Q: What does HSE06 give for KRbMg₃GeP₄ (space group P2, no. 3) (uniaxially strained by +2.4% along [001], zero transverse strain)?
A: The mean distance to the closest neighbouring atom is 2.688 angstrom, the min. P–1NN distance is 2.400 angstrom and the distance from phosphorus to the furthest atom in its first coordination sphere is 2.679 angstrom.

Task: estimate the PBEsol result for Ga2Si2O7 (space group C2/m).
Answer: calculated E_g^dir 3.662 eV

Task: estimate the PET-MAD-S 1.6 (machine-learned potential) result for Mg₂Zn₃S₄Se (space group Imm2, no. 44).
Answer: Voigt–Reuss–Hill shear modulus 26.98 GPa, E_Hill 71.19 GPa, ν (Hill average) 0.319, isotropic aggregate V_P 5.381 km/s, isotropic aggregate V_S 2.774 km/s and Debye temperature from elastic wave velocities 333.1 K

Task: estimate the DD-r2SCANH result for Y₂InAlS₆ (space group R3, no. 146).
Answer: calculated band gap 3.26 eV